Calculated properties

B1 N1 (F-43m, no. 216), S-on-N substitution adjacent to a N vacancy (SN–VN), charge +1, spin 1/2, about Cs symmetry, nucleus: S with 4 B at 1.79 to 1.87 Å, part of the defect, 2.95 Å from the atom with the most spin; DD-PBE0 on HSE06 geometries (remark: a lower, rearranged state exists; the isotropic part lacks core polarization); A_iso(³³S) 8.86 MHz; dipolar part T of the ³³S hyperfine tensor (A∥ = A_iso + 2T) 2.11 MHz
(101)-oriented α-cristobalite SiO2 with a single-silanol surface concentration of 4.9 × 10¹⁴ cm⁻², C atom (in C4H11HfO2; bonded to 2 H, O and C; one of 2 alike) of the adsorbed product of the step O-Hf(OEt)3* → O-HfH(OEt)2* + MeCH=O (earlier: Hf(OEt)4 monomer binds at O-H and loses OEt as EtOH), 0.61 nm⁻² coverage; PBEsol ΔSCF on r²SCAN+rVV10 geometries (remark: its lab check passed, but had no case like this; the product may have lower forms); BE(C 1s) relative to E_vac of the surface prior to adsorption (single-line experimental calibration) 291.90 eV
gas-phase reaction NiCl2 + SiH4 → NiHCl + SiH3Cl; CCSD(T)//PBE0-D3(BJ) (remark: not checked against measurements; the saddle lies below the separated products; the program warned about an electronic state; oxidative addition wasn't searched); single-step enthalpy barrier at 298 K from separated reactants 65.2 kJ mol⁻¹
rutile SnO2 (P42/mnm, no. 136), Rh-on-Sn substitution (RhSn), charge 0, spin 1/2, about D2h symmetry, nucleus: Sn with 6 O at 2.06 to 2.07 Å, 3.7 Å from the atom with the most spin, mean of 4 alike; PBEsol on HSE06 geometries; Voronoi atomic spin population ρ 0.000 electrons
monoclinic HfO2 (P21/c), La on Hf's site next to interstitial Li, charge +1, spin 1/2, about C1 symmetry, nucleus: Hf with 7 O at 2.01 to 2.21 Å, 2.21 Å from the atom with the most spin; HSE06 hybrid DFT (remark: the isotropic part lacks core polarization); smallest-magnitude principal value of the ¹⁷⁷Hf hyperfine tensor -9.27 MHz; ¹⁷⁷Hf A-tensor eigenvalue of intermediate magnitude -9.40 MHz; largest-magnitude principal value of the ¹⁷⁷Hf hyperfine tensor -10.6 MHz
protolysis AlH(CH3)2 + CH3CH(CH3)OH → AlH(CH3CH(CH3)O)(CH3) + CH4 (gas phase); transition-state theory with Eckart tunneling on PBE0-D3(BJ)//ωB97X-D3(BJ) (remark: the same calculation in ωB97M-V missed its lab check on rates; overstated, as the saddle lies below the reactants); log₁₀ of the rate coefficient in cm³ molecule⁻¹ s⁻¹ at 100 °C in the high-pressure limit -11.4; log₁₀ of the rate coefficient in cm³ molecule⁻¹ s⁻¹ at 200 °C in the high-pressure limit -12.3; log₁₀ of the rate coefficient in cm³ molecule⁻¹ s⁻¹ at 300 °C in the high-pressure limit -12.8; log₁₀ of the rate coefficient in cm³ molecule⁻¹ s⁻¹ at 400 °C in the high-pressure limit -13.1
bare CoO(100), reaction Co* + CH3COOH(g) → Co(CH3COO)* + H* (on O) at a top Co atom (originally bonded to 5 O), 1.42 nm² cell; rev-vdW-DF2//r²SCAN+rVV10 (remark: not checked against measurements; its electronic state is in doubt); reaction energy of the ligand uptake step -1.38 eV
NbB2 (P6/mmm), H trapped at a vacancy of B, H next to 1 B; r2SCAN meta-GGA (remark: not checked against measurements; the real crystal is probably full of vacancies, unlike this ideal one); binding energy of interstitial hydrogen to the vacancy excluding ZPE (positive for attraction) 1.55 eV; vacancy trapping energy of interstitial hydrogen with zero-point correction (positive when trapping is favorable) 1.57 eV
(110) face of In0.5Ga0.5As with no preadsorbed species, etch step *GaCl + HCl(g) → *GaCl-Cl + H (on 1 As), where Cl is shared with In (HCl splitting its H-Cl bond; once the site has reacted with 1 HCl), A_cell = 1.46 nm²; HSE06-D3(BJ)//r²SCAN+rVV10 (remark: its k-points omit Γ, so the gap may be too wide; the alloy is an ordered stand-in); calculated HOMO–LUMO gap of the thin slab before the step, including surface states 2.01 eV; slab valence band maximum (VBM) including surface states, relative to vacuum, before reaction -5.77 eV; lowest unoccupied level of the slab relative to the vacuum level before reaction -3.76 eV; calculated E_g of the thin slab with adsorbed products, surface states included 1.99 eV
C dangling bond back-bonded to three Si atoms near the interface of SiO2 on the polar (0001) and (000-1) faces of 4H-SiC, 0.8 Å into the 4H-SiC from interface 2, the C face, (000-1), of 4H-SiC against SiO2, total charge 0, reaction: C-H + H2O → C-OH + H2; r²SCAN+rVV10 + transition-state theory with a kT/h prefactor (remark: one path at one site in one model; a lower spin state wasn't relaxed; not checked against measurements); log10 of the ZPE-corrected forward rate constant in s⁻¹ at 125 °C -60.0; log10 of the ZPE-corrected forward rate constant in s⁻¹ at 400 °C -30.0; common logarithm of the zero-point-corrected back-reaction rate in s⁻¹ at 125 °C -34.8; common logarithm of the zero-point-corrected back-reaction rate in s⁻¹ at 400 °C -15.1
a Ga vacancy near the interface of pseudomorphic Al0.25Ga0.75N on GaN(0001), 6.2 Å into the GaN from interface 1, the Ga face, (0001), of GaN against Al0.25Ga0.75N, at a site bonded to 4 N; TASK (remark: one site in one model; one charge is only metastable; the defect moves or rebonds away from this site; a broken-symmetry spin state; the same calculation in HSE06 missed its lab check); thermodynamic charge-state transition energy (+2/+1) from the valence band top of GaN -0.33 eV
the reaction Co(tmeda)(CH3)Cl* → Co(tmeda)Cl* + CH3* on Co(0001), tmeda: tetramethylethylenediamine; r²SCAN+rVV10//rev-vdW-DF2 (remark: the same calculation in rev-vdW-DF2 missed its lab check; only an estimate, as no saddle converged); E_a from the adsorbed reactant 0.53 eV
α-Al2O3, Ga-on-Al substitution adjacent to an O self-interstitial (Ga_Al–O_i), charge -1, spin 1/2, about C1 symmetry, nucleus: Al with 6 O at 1.83 to 2.05 Å, 1.85 Å from the atom with the most spin; r²SCAN on HSE06 geometries (remark: this charge is never the stable one; the isotropic part lacks core polarization); isotropic ²⁷Al HFCC -13.5 MHz; ²⁷Al anisotropic hyperfine constant b (A∥ = a + 2b) 0.70 MHz
α-NbO2 (I41/a), P on O's site, on the 16f site with 3 Nb neighbours at a mean 2.04 Å; r²SCAN with HSE06 band edges (remark: a lower state may be missing; this method missed its lab check); most positive stable charge state 1 e; lowest value of q among the stable charge states -1 e
amorphous Ta2O5 with 4.7 OH per nm², surface O atom (bonded to 2 Ta, and to Al of the adsorbate; 2.2 Å below the adsorbate-free surface's top heavy atom) beside the adsorbed product of the step O-H* + O-AlMe(OiPr)* → (O)2Al(OiPr)* + CH4 (earlier: AlMe2(OiPr) monomer binds at O-H and loses Me as CH4), coverage 0.79 per nm²; r²SCAN on r²SCAN+rVV10 geometries (remark: one small patch, and a learned potential made the glass; the surface is metastable, as it has a lower form; the product may have lower forms); initial-state Bader charge of O (no core hole) -1.39 e; Bader atomic charge q(O) in the core-hole final state, hole charge counted -0.83 e
rutile (TiO2), Na-on-Ti substitution (NaTi); HSE06 hybrid DFT (remark: the host's gap is unsure); E(-1/+1) - E_VBM 0.72 eV; E_CBM - E(-1/+1) 2.70 eV; E(-3/-1) - E_VBM 0.82 eV; E_CBM - E(-3/-1) 2.60 eV
monoclinic Ga2O3, Cd-on-Ga substitution (CdGa), octahedral Ga site, -1 charge state, free-carrier scattering neglected, defect concentration 1×10²⁰ cm⁻³; PBEsol (partly with r²SCAN force constants) + T-matrix and Boltzmann transport (remark: the same calculation in r2SCAN missed its lab check on dopants that give free carriers; the defect's scattering is probably a little low; the longest shear waves are probably too slow); ⟨τ_ph-def⁻¹⟩ at 1 THz 0.34 ns⁻¹
the gas-phase protolysis SiF4 + PH3 → PH2SiF3 + HF; CCSD(T)//ωB97X-D3(BJ) (remark: the same calculation in ωB97M-V missed its lab check on activation energies); activation enthalpy ΔH‡ at 298 K for the singlet pathway from isolated reactants 254.4 kJ mol⁻¹
polar orthorhombic (Pca21) ZrO2 with Ga on 12.5% of the cation sites and compensating vacancies on 3.12% of the O sites, clamped to the polar phase's (111) plane at +2% biaxial strain, in its own lowest orientation, one quasi-random Zr28Ga4O62 cell; r2SCAN meta-GGA (remark: not checked against measurements; the best-oriented polar phase is strongly distorted); shortest lattice parameter of the pseudocubic cell 5.075 angstrom; intermediate edge length of the pseudocubic cell 5.141 angstrom; maximum pseudocubic lattice parameter 5.314 angstrom
Σ5 (210)[001] symmetric tilt grain boundary in CsCl-type NiAl, extension normal to the interface at 0 K, in-plane cell vectors frozen, 88-site bicrystal, minimum width 5.7 Å, interfaces 14 Å apart, 450 eV kinetic energy cutoff, strain relative to the solute-free bicrystal length, tensile stress positive; r2SCAN meta-GGA (remark: not fully relaxed); normal stress σ_n (ε = 13.5%) 12.6 GPa; normal stress σ_n (ε = 15%) 12.7 GPa; normal stress σ_n (ε = 18%) 12.8 GPa; normal stress σ_n (ε = 21%) 10.4 GPa
gaseous ZrF2(OH), name: difluoro(hydroxo)zirconium; G0W0@ωB97X-D3(BJ)//ωB97X-D3(BJ) (remark: not checked against measurements); binding energy of occupied level 7, counted from the highest, with levels of like energy grouped 30.4 eV; binding energy of occupied level 8, counted from the highest, with levels of like energy grouped 34.2 eV; binding energy of occupied level 9, counted from the highest, with levels of like energy grouped 35.2 eV; binding energy of occupied level 10, counted from the highest, with levels of like energy grouped 37.4 eV; binding energy of occupied level 11, counted from the highest, with levels of like energy grouped 38.5 eV; binding energy of occupied level 12, counted from the highest, with levels of like energy grouped 39.3 eV
CC(O)O on O-precovered Ru(10-15) (14.8 O/nm²), slab cell with a surface area of 1.35 nm²; optB88-vdW//rev-vdW-DF2 (remark: the same calculation in rev-vdW-DF2 missed its lab check on clean surfaces; the layer rearranges into a higher form than its reference, and a lower one may exist; the search may have missed a lower arrangement of the layer); energy of formation from CH4(g), H2O(g) and H2(g) 5.37 eV; adsorption energy penalty vs. the clean surface (positive = weaker binding) 3.63 eV
ferroelectric t-KNbO3(001) (P4mm) between (001)-oriented vanadium plates with no voltage across them, 17 cation planes thick, ending in KO, bcc V strained to fit the film, started as one domain, polarity named as it started; PBEsol with a finer k-mesh on r²SCAN+rVV10 geometries (remark: the same calculation in HSE06 missed its lab check; the electrode is strained by up to 5.8%; the film split into two opposed domains, so its polarization and field are only means; sensitive to the k-mesh; carriers spilled into the film in r2SCAN+rVV10, so barriers and fields reflect a pinned band edge, not the interface; rough, as the potential in the film isn't linear); n-type SBH (polarization away from the interface) -0.39 eV; Schottky barrier for electrons Φ_Bn (P toward the contact) -0.46 eV; Schottky barrier for holes Φ_Bp (P away from the contact) 1.91 eV; φ_Bp at the interface where P points from the film into the electrode 1.97 eV
O diffusion into the Al-terminated RuAl(100) surface, 4 O adatoms per cell (5.6 per nm²), the least tightly bound one going from its lowest-energy adsorbed state to its lowest-energy absorbed state up to 2.15 Å deep, the rest staying on the surface; BEEF-vdW + harmonic transition-state theory on rescaled rev-vdW-DF2 geometries and vibrations (remark: not checked against measurements; rough, as the saddle is mainly a motion of other atoms; the saddle leads to a state with another adatom moved); log₁₀ k (T = 200 °C, k in s⁻¹) -21.9; log₁₀ k (T = 300 °C, k in s⁻¹) -15.9; log₁₀ k (T = 400 °C, k in s⁻¹) -11.7
HfO2 (polar orthorhombic Pca2₁) doped with Y on 6.25% of the cation sublattice and charge-balanced by vacancies on 1.56% of O sites, ε = -3% (biaxial), (111) film, Hf30Y2O63 SQS supercell, uniform P reversal, oxygen moving across the cation planes via a Pbcm structure; r²SCAN+rVV10 (remark: not checked against measurements); ΔE_sw (switching barrier) 140.6 meV per formula unit; E_reversed − E_initial (dopants fixed in place) 11.1 meV per formula unit; spontaneous polarization P_s (half the switched charge along c) 66.2 μC cm⁻²; out-of-plane P_s 39.9 μC cm⁻²
an adlayer of AlCl on Al-terminated Ni2Al3(10-11), 1.21 nm² cell; r²SCAN+rVV10//rev-vdW-DF2 (remark: not checked against measurements; at best metastable in rev-vdW-DF2); ΔE_ads per adsorbate (mean, 10.8 nm^-2, negative = exothermic) -2.26 eV
ceria (CeO2) (Fm-3m, no. 225), Fe interstitial (Fe_i); r²SCAN with HSE06 band edges (remark: a lower state may be missing; a further charge may be stable); lowest value of q among the stable charge states 0.00 e
the reaction H2O* → OH* + H* on Ir(211) precovered with 1.6 (Cp) per nm², 1.82 nm² cell; r²SCAN+rVV10//rev-vdW-DF2 (remark: not checked against measurements); reaction energy for separately adsorbed reactants and products -0.81 eV
lone Ge adatom on Cl/Si(111) with every first-layer Si atom bearing one Cl; r²SCAN+rVV10 (remark: not checked against measurements; one such structure, met by chance); atomic adsorption energy with respect to the isolated atom, once incorporated into or reconstructing the surface -2.492 eV
alpha-quartz GeO2 (P3121), Al on Ge's site next to N on O's site, charge 0, spin 1, about C1 symmetry, nucleus: N with 1 Ge at 1.88 Å and 1 Al at 1.97 Å, part of the defect and with the most spin; DD-PBE0 on HSE06 geometries; ¹⁴N Fermi contact hyperfine constant 26.7 MHz; axial part b of the ¹⁴N hyperfine interaction (A∥ = a_iso + 2b) -22.4 MHz; C_Q(¹⁴N) -4.37 MHz; Voronoi atomic spin population ρ 1.862 electrons
Ti2AlN (P63/mmc), O trapped at a vacancy of Al, O next to 3 Ti; r2SCAN meta-GGA (remark: not checked against measurements); binding energy of interstitial oxygen to the vacancy excluding ZPE (positive for attraction) 0.71 eV; vacancy trapping energy of interstitial oxygen with zero-point correction (positive when trapping is favorable) 0.71 eV
reaction Rh(CH2CHCH2)(CO)2* → Rh(CO)2* + CH2CHCH2* on Si-terminated MnP-type RhSi(011) (axes b < a < c) precovered with 20.2 Rh per nm², slab cell with a surface area of 1.58 nm²; harmonic transition-state theory on r²SCAN+rVV10//rev-vdW-DF2 (remark: the same calculation in rev-vdW-DF2 missed its lab check on clean surfaces' barriers; the surface itself rearranges; may be too fast, as any rise to the separated fragments isn't counted); log10 of the fraction of gas-phase collisions with the surface that lead to reaction at 300 °C 0.0